Calculated properties

According to r2SCAN+rVV10, an O dangling bond (backed by one Si) near the interface of SiO2 on the polar faces of 4H-SiC (3.3 Å into the amorphous SiO2 from interface 1, the Si face, (0001), of 4H-SiC against SiO2, total charge 0, reaction: O-H + H′2 → O-H′ + HH′) (remark: one path at one site in one model; the same calculation in HSE06 missed its lab check) has a relative energy of the initial configuration (zero: neutral passivated defect alone + gaseous H2) of 0.00 eV, a TS energy vs. isolated neutral passivated site + H2(g) of 3.07 eV and an energy of the reaction end point, taking the isolated charge-neutral passivated site plus H2(g) as zero of -0.05 eV. According to optB88-vdW//rev-vdW-DF2, the reaction NiCl2* + SiCl3* → NiCl* + SiCl4* on Ni-terminated δ-Ni2Si(100) (axes b < a < c) (remark: this method puts whole depositions too far uphill) has a reaction energy with each species adsorbed separately of 0.97 eV. According to rev-vdW-DF2, the band of the symmetric C-H stretch of CH3 bonded to Ge (one mode per cell) at the reacting site after the step SiH3CH3(g) → SiH3* + CH3* (at the two atoms of one dimer (bare Ge and bare Ge)) on otherwise hydrogen-saturated 2×1 silicon (001) surface (cell area 2.4 nm²) (remark: the product may have lower forms) has a mean bond length ⟨r⟩ of the stretching bonds of 1.100 Å. At the r2SCAN+rVV10 level, In-substituted wurtzite Al0.83Sc0.17N (12.5% cation-site substitution) (stress-free, single Al34Sc8In6N48 special quasirandom structure, collective polarization reversal through the hexagonal-BN-like intermediate) (remark: not checked against measurements) shows a ferroelectric switching barrier of 194.2 meV per formula unit, a ΔE between final and initial polarization states, E_final − E_initial, with dopants kept on their original sites of 3.2 meV per formula unit and a ferroelectric polarization Ps along c, half of the total reversal 2P_s of 121.5 μC cm⁻². At the LDA on r2SCAN geometries level, the twin lamella three spacings thick on (111) in Pd (Fm-3m) (both faces together) (remark: not checked against measurements) shows a fault energy per unit area of 174 mJ/m². At the rev-vdW-DF2 level, the NO overlayer on NiSi(010) (mixed Ni/Si termination, b < a < c) (surface cell area 1.16 nm²) (remark: not checked against measurements; the surface itself rearranges) shows an average chemisorption or physisorption energy per adsorbate at 8.7 per nm², negative if bound of -1.91 eV and an average chemisorption or physisorption energy per adsorbate at 10.4 per nm², negative if bound of -1.78 eV. According to r²SCAN, N on O's site in amorphous In-Zn oxide (In:Zn = 1:1) (at an O site originally bonded to Zn at 1.86 Å, Zn at 1.88 Å, In at 2.07 Å, Fermi level at the conduction band minimum, against ½N2 and ½O2) (remark: a learned potential made the glass; not checked against measurements, and a related check on crystals missed; a single hole may be bound too weakly; one site in one model) has a charged-state formation energy (q = 0) of 4.21 eV. According to CCSD(T)//ωB97X-D3(BJ), the gas-phase dissociative ionization e⁻ + iPrCp → C5H4⁺ (SMILES [C]1C=CC=C1) + iPr + 2 e⁻ (parent molecule: isopropylcyclopentadienyl radical) (remark: not checked against measurements) has a thermochemical onset at 0 K of 13.01 eV. According to HSE06, a vacancy on the O sublattice in cubic Y2O3 (charge -1, spin 1/2, about C1 symmetry, nucleus: Y with 6 O at 2.25 to 2.34 Å, 3.85 Å from the atom with the most spin) (remark: hardly checked against measurements for such a metal; the orbital term is left out, and may be large; the isotropic part lacks core polarization) has a smallest-magnitude principal value of the ⁸⁹Y hyperfine tensor of -10.6 MHz, an intermediate-magnitude principal value of the ⁸⁹Y hyperfine tensor of -11.0 MHz and a ⁸⁹Y principal hyperfine coupling constant (largest in magnitude) of -13.2 MHz. According to r2SCAN+rVV10, the etch step (*C)3SiH + HF(g) + H2O(g) → (*C)3SiF + H2(g) + H2O(g) (HF replacing H, with H2O as the proton's relay) on 4H-SiC(0001), with one H on each top Si atom (0.98 nm² cell) (remark: on the hexagonally stacked one of this polytype's two terraces) has a ν_imag(TS) (lower bound) of 383 cm-1. According to r2SCAN+rVV10//rev-vdW-DF2, the reaction AlCpI2* → AlI2* + (Cp)* on Al-terminated θ-CuAl2(001) (remark: this method puts whole depositions too far uphill; an adsorbate has partly split) has a reaction energy with each species adsorbed separately of -0.07 eV. At the r²SCAN level, O interstitial in amorphous In-Ga-Zn-O (In:Ga:Zn = 2:1:1) (charge 0, as a peroxide ion, with O bonded to In at 2.12 Å, In at 2.22 Å, and O bonded to Zn at 2.01 Å, In at 2.16 Å) (remark: a learned potential made the glass) shows an O–O bond distance of 1.473 Å, a harmonic frequency of the defect's highest localized mode with the host clamped of 902 cm-1 and an avg. Bader charge per atom of that O of -0.71 e. At the PBEsol level, a single Rh adatom at an A-type step on Rh(111) with In in every other edge site (remark: the same calculation in r2SCAN+rVV10 missed its lab check on barriers; the added element's arrangement is assumed) shows a diffusion barrier for hops on the terrace above the step of 0.161 eV, a ledge diffusion barrier, hopping at the foot of the step of 0.758 eV, a hopping barrier for interlayer transport down the step, measured from the upper-edge site of 1.078 eV, an ES barrier for descent by hopping, E_saddle(step) − E_saddle(terrace) of 0.903 eV, an activation energy for step descent via the exchange mechanism, starting at the upper edge of 0.187 eV and a ΔEES for the exchange mechanism, ETS(descent) − ETS(terrace) of 0.012 eV. According to transition-state theory on r2SCAN+rVV10, the reaction Ru(tmm)(CO)3 → Ru(tmm)(CO)2* + CO (Ru(tmm)(CO)3 = tricarbonyl(trimethylenemethane)ruthenium) at a full inhibitor layer of ethanol (bound by EtOH + OH* → C2H5O* + H2O; 5.4 per nm²) on OH-terminated amorphous Al2O3 (7.2 OH nm⁻²) (at a gas pressure of 10 Pa, in a 1.11 nm² simulation cell) (remark: not checked against measurements; from a constrained structure, not a true saddle; one patch of a glass that a learned potential made; the final products' energy is unknown; the slab has a lower form; with estimated vibrations) has a lg(r_net / s⁻¹) per site, competing pathways excluded, T = 150 °C of -51.6, a lg(r_net / s⁻¹) per site, competing pathways excluded, T = 250 °C of -41.8 and a lg(r_net / s⁻¹) per site, competing pathways excluded, T = 350 °C of -35.1. According to PBEsol, polar Pca2₁ ZrO2 with cation-site Y and anion-site F fractions of 12.5% and 6.25% respectively (zero stress, one Zr28Y4O60F4 SQS supercell, best unconstrained minimum-energy path found for switching 32 f.u.) (remark: not checked against measurements) has a ferroelectric switching barrier of 40.7 meV per formula unit. At the harmonic transition-state theory on rev-vdW-DF2 level, the reaction Ru(dmbd)(CO)3* → Ru(CO)3* + dmbd* on Ru(0001) precovered with 0.6 dmbd per nm² (1.59 nm² cell, dmbd: 2,3-dimethylbutadiene) (remark: this method missed its lab check on clean surfaces' barriers; a ligand is bound by another atom than usual; DFT didn't follow the whole path; may be too fast, as any rise to the separated fragments isn't counted) shows a 200 °C forward rate constant, log10(k/s⁻¹) of -1.0, a 300 °C forward rate constant, log10(k/s⁻¹) of 1.5 and a 400 °C forward rate constant, log10(k/s⁻¹) of 3.3. At the r²SCAN level, a P-on-In antisite in InP (charge +2, Td symmetry, atom: the defect's P, with 4 P as neighbours) (remark: further local modes may be missing) shows a largest eigenvalue of the on-site force-constant matrix (all other atoms held fixed) of 11.6 eV/Å², a second-largest eigenvalue of the single-atom Hessian (all other atoms frozen) of 11.6 eV/Å² and an on-site IFC (softest axis, other atoms fixed) of 11.6 eV/Å². At the G0W0 from r2SCAN + r2SCAN+rVV10 relaxation energies level, interstitial N in ZnTe (F-43m) (remark: a lower state may be missing; spin-orbit coupling matters here, and is left out; a doubtful quasiparticle; not converged with the cell's size; not checked against measurements) shows an acceptor level (0/−) above Ev of 1.14 eV. According to LAK on r2SCAN geometries, an O atom (bonded to 1 In, 1 Ga and 1 Zn; 3.17 Å from the defect) at an O vacancy (charge 0; the missing O was bonded to 1 In, 1 Ga and 1 Zn; nearest metals Zn at 1.6 Å, Ga at 1.9 Å, In at 1.9 Å, Ga at 2.6 Å and Ga at 3.0 Å) in amorphous-phase InGaZnO4 (remark: such values missed their lab check; a learned potential made the glass) has a C_Q(¹⁷O) of 4.75 MHz. At the rev-vdW-DF2 level, the MoF5(a) + H(a) → MoF4(a) + HF(a) reaction on the Si-terminated (10-11) slab of hexagonal MoSi2 (remark: the surface itself rearranges) shows a transition-state Mo–F bond length for the bond being broken of 3.39 Å, a r(F···H) of the newly forming bond in the transition structure of 1.11 Å, a magnitude of the imaginary frequency at the transition state in the rigid-slab approximation of 641 cm-1, a net atomic Bader charges summed over the adsorbate in the transition state of -1.60 e and a change in forward activation energy on including zero-point energy of -0.08 eV. At the ωB97M-V//ωB97X-D3(BJ) level, the gas-phase dissociation CI⁻ → C + I⁻ (remark: not checked against measurements) shows a 0 K dissociation energy of 1.39 eV. According to HSE06+rVV10 on r2SCAN+rVV10 geometries, Mo/1H-WS2 free-standing monolayer with a four-S vacancy cluster made of two adjacent empty columns (one Mo atom) (remark: the same calculation in r2SCAN+rVV10 missed its lab check) has a binding strength at the deepest site, measured from the isolated atom (positive if bound) of 4.12 eV, an energy of the transition state for crossing the sheet, with the free atom as zero of -2.02 eV, an energy of the lowest-energy site referenced to the adatom on the pristine sheet of -3.33 eV and a transition-state energy for passing through the sheet, relative to an adatom on the pristine sheet of -1.23 eV. At the transition-state theory on RPBE with r2SCAN+rVV10's prefactor level, a single Ru adatom on W(110) with both in-plane lattice constants reduced by 3% (remark: not checked against measurements) shows a site-to-site jump frequency per path along the easiest direction at 25 °C of 0.012 s⁻¹, a site-to-site jump frequency per path along the easiest direction at 100 °C of 8.7 s⁻¹, a site-to-site jump frequency per path along the easiest direction at 250 °C of 16000 s⁻¹ and a site-to-site jump frequency per path along the easiest direction at 400 °C of 1e+06 s⁻¹. According to r²SCAN, a Zn atom (bonded to 4 O; 2.41 Å from the defect) at interstitial H (charge -1; as H on metal; nearest metals Zn at 1.6 Å, Zn at 1.7 Å, Zn at 2.4 Å, Zn at 2.6 Å and Zn at 3.1 Å) in a-InZnO (In:Zn = 1:5) (remark: such values missed their lab check; a learned potential made the glass; usually not the lowest form at this charge) has a ⁶⁷Zn NQCC (C_Q) of 32.6 MHz and an EFG asymmetry parameter η of 0.42.